DFT results

When VAu4 in I4/mmm (biaxially strained by +3% in the (001) plane, cell otherwise fixed) is calculated with DFT-PBEsol, the softest optical mode frequency at q = 0 (negative if unstable) is 40.37 cm^-1.
We ran DFT-PBEsol on zinc(II) selenide (ZnSe) in P63mc and found that its softest optical mode frequency at q = 0 (negative if unstable) is 20.91 cm^-1.
We ran DFT-PBEsol on MnCrB2 in Amm2 (lattice fixed to that of WCrB2) and found that its softest optical mode frequency at q = 0 (negative if unstable) is 214.1 cm^-1.
We ran DFT (LDA) on CV2 in P-3m1 and found that its softest optical mode frequency at q = 0 (negative if unstable) is 223.6 cm^-1.
When Hf2GeN in P63/mmc is calculated with SevenNet-0 (machine-learned potential), the softest optical mode frequency at q = 0 (negative if unstable) is 42.79 cm^-1.
When CaSn2Te3 in P-3m1 is calculated with DFT (r2SCAN), the softest optical mode frequency at q = 0 (negative if unstable) is 34.72 cm^-1, the direction-averaged lattice contribution to the thermal conductivity at 300 K is 1.014 W/mK, the in-plane (⊥ c) lattice thermal conductivity at 300 K is 1.034 W/mK, the phonon thermal conductivity along the c-axis at 300 K is 0.974 W/mK and the directionally averaged lattice thermal conductivity at 300 K without isotope scattering is 1.020 W/mK.
When Zr4RuCu in Cmmm is calculated with PET-OMAD-S (machine-learned potential), the softest optical mode frequency at q = 0 (negative if unstable) is 89.99 cm^-1.
We ran PET-MAD-S 1.6 (machine-learned potential) on Ti2TaGe6 in C222 and found that its softest optical mode frequency at q = 0 (negative if unstable) is 100.8 cm^-1.